Computed values

With DFT (r2SCAN), we obtain for tetragonal tantalum phosphide in I4_1md (-1.2% uniaxial strain along [001]) a lattice constant a of 3.332 Å, a lattice constant c of 11.27 Å, a density of 11.25 g/cm³, a mean distance to the nearest neighbour of 2.516 Å, a shortest distance from P to its first shell of neighbours of 2.516 Å and a longest distance from P to its first shell of neighbours of 2.534 Å. When unstrained TaP (NbAs type, I41md) is measured, a = 3.319, c = 11.341 Å and the density is 10.9 g/cm³.

With DFT (r2SCAN), we obtain for tetragonal Zr4CuGa in I422 a lattice constant a of 6.878 Å, a lattice constant c of 4.977 Å, a density of 7.027 g/cm³, a mean distance to the nearest neighbour of 2.753 Å and a mean distance from Cu to its 2 nearest neighbours of 2.489 Å.

With DFT (r2SCAN), we obtain for cubic MgScCu4 in F-43m a lattice constant a of 7.002 Å, a density of 6.259 g/cm³, a mean distance to the nearest neighbour of 2.611 Å, a shortest distance from Cu to its first shell of neighbours of 2.465 Å and a longest distance from Cu to its first shell of neighbours of 2.485 Å.

With DFT (r2SCAN), we obtain for rhombohedral MnCo4Ga3 in R-3m (-3.6% biaxial strain in the (0001) plane) a lattice constant a of 3.889 Å, a lattice constant c of 20.33 Å, a density of 9.350 g/cm³, a mean distance to the nearest neighbour of 2.386 Å, a shortest distance from Mn to its first shell of neighbours of 2.406 Å and a longest distance from Mn to its first shell of neighbours of 2.550 Å.

Calculations on monoclinic CaBi2S3O in Cm with DFT (PBEsol) yield a lattice constant a of 13.40 Å, a lattice constant b of 3.908 Å, a lattice constant c of 6.807 Å, a density of 5.583 g/cm³, a mean distance to the nearest neighbour of 2.516 Å and a β of the conventional cell of 108.0 °.

With HSE06+D3, we obtain for monoclinic bismuth sulfobromide in P2_1/m (+0.8% biaxial strain in the (100) plane) a lattice constant a of 6.102 Å, a lattice constant b of 4.125 Å, a lattice constant c of 7.435 Å, a density of 5.696 g/cm³, a mean distance to the nearest neighbour of 2.738 Å and a shortest distance from S to its first shell of neighbours of 2.600 Å. In the lab, unstrained BiSBr (Pnma) shows a density of 6.83 g/cm³ (298 K, X-ray).

Calculations on tetragonal Si2CGe in P-4m2 with DFT (r2SCAN) yield a lattice constant a of 3.485 Å, a lattice constant c of 9.932 Å, a density of 3.876 g/cm³ and a mean distance to the nearest neighbour of 2.109 Å.

Calculations on cubic SnPtGe in F-43m with DFT (r2SCAN) yield a lattice constant a of 6.269 Å, a density of 10.42 g/cm³ and a mean distance to the nearest neighbour of 2.714 Å.

Calculations on hexagonal SrCaNI in P6_3mc with DFT (r2SCAN) yield a lattice constant a of 3.906 Å, a lattice constant c of 15.03 Å, a density of 4.491 g/cm³ and a mean distance to the nearest neighbour of 2.752 Å.

Calculations on cubic Pd3Hf in Pm-3m with DFT (r2SCAN) yield a lattice constant a of 3.979 Å, a density of 13.12 g/cm³, a mean distance to the nearest neighbour of 2.813 Å and a mean distance from Hf to its 12 nearest neighbours of 2.813 Å.

With DFT (r2SCAN), we obtain for post-perovskite magnesium metagermanate a lattice constant a of 2.809 Å, a lattice constant b of 9.342 Å, a lattice constant c of 6.931 Å, a density of 5.292 g/cm³ and a mean distance to the nearest neighbour of 1.929 Å. When MgGeO3 (ilmenite, R-3) is measured, the density is 4.97 g/cm³.

With DFT (r2SCAN), we obtain for rhombohedral ordered Ga0.5Al0.5P in R3m a lattice constant a of 3.862 Å, a lattice constant c of 18.92 Å, a density of 3.234 g/cm³, a mean distance to the nearest neighbour of 2.365 Å, a shortest distance from Al to its first shell of neighbours of 2.363 Å and a longest distance from Al to its first shell of neighbours of 2.367 Å.